DFT results

| crystal | space group | system | method | remark | surface energy per unit area [J/m2] | observed |
|---|---|---|---|---|---|---|
| CuCd2InS4 | I-4 | (102) surface | r2SCAN+rVV10 | - | 0.6 | - |
| V6IrSi | F4132, cubic | (100) facet | r2SCAN meta-GGA | - | 2.9 | - |
| Ba2ThO4 | Pbca | (010) surface | r2SCAN meta-GGA | - | 0.8 | - |
| HfVIr | Cmcm, orthorhombic | (100) facet | r2SCAN meta-GGA | - | 2.9 | - |
| CeHf2N4 | Cmcm, orthorhombic | (130) facet | r2SCAN+rVV10 | - | 1.7 | - |
| Y6Bi17VO36 | P1, triclinic | (100) facet | r2SCAN meta-GGA | perhaps lowered by a distortion | 0.5 | - |
| BaPt3Cu2 | P6/mmm, hexagonal | (21-31) facet | r2SCAN meta-GGA | - | 1.5 | - |
| NiSb2O4 | P42/mbc, tetragonal | (110) facet | r2SCAN+U | - | 0.3 | - |
| Hg5TeSe4 | I-4m2, tetragonal | (100) facet | r2SCAN meta-GGA | - | 0.2 | - |
| Re3Fe2Si3 | P63/mcm, hexagonal | (0001) facet | r2SCAN meta-GGA | - | 2.2 | - |
| PbSe2 | I4/mcm, tetragonal | (112) facet | r2SCAN+rVV10 | - | 0.4 | - |
| InSbSe | R-3m | (01-18) surface | r2SCAN+rVV10 | perhaps lowered by a distortion | 0.0 | - |
| ScPtSi2 | Pnma, orthorhombic | (113) facet | r2SCAN meta-GGA | - | 1.5 | - |
| Lu7Ni2Te2 | Imm2, orthorhombic | (011) facet | r2SCAN meta-GGA | - | 0.8 | - |
| zircon-type TaBO4 | - | (101) facet | r2SCAN meta-GGA | - | 1.0 | - |
| Ta2Cr3Si | P63/mmc, hexagonal | (11-21) facet, spin polarization neglected | r2SCAN meta-GGA | - | 3.4 | - |
| CaZn2Si2 | I4/mmm, tetragonal | (112) facet | r2SCAN+rVV10 | - | 0.9 | - |
| Pt17GeO36 | P-3m1 | (01-11) surface | r2SCAN+rVV10 | may be polar | 1.7 | - |
| Mn3CoRu9 | P1 | (011) surface | r2SCAN meta-GGA | - | 2.4 | - |
| CaAu6 | C2/c | (101) surface | r2SCAN meta-GGA | - | 0.9 | - |
| GaP | - | (421) facet | r2SCAN+rVV10 | - | 1.2 | GaP (F-43m): surface energy 2.6 J/m² (single crystal, (100) face, indentation bend fracture) |
| Zn15SnGe16As8P24 | P1, triclinic | (112) facet | r2SCAN meta-GGA | - | 0.8 | - |
| La16CuSi11 | P-4, tetragonal | (110) facet | r2SCAN meta-GGA | - | 1.0 | - |
| Co3GaPb2 | P6/mmm, hexagonal | (0001) facet | r2SCAN meta-GGA | - | 0.5 | - |